DFT results

With DFT-r2SCAN, we obtain for K1 Li1 Mo4 Nd2 O16 (space group C2/c, No. 15) (remark: 4f levels left out) a band gap pressure coefficient of -45.2 meV/GPa, a computed volumetric deformation potential of the energy gap of 2.08 eV, a computed V(∂E_g^dir/∂V) of 1.43 eV and a B of 46.0 GPa.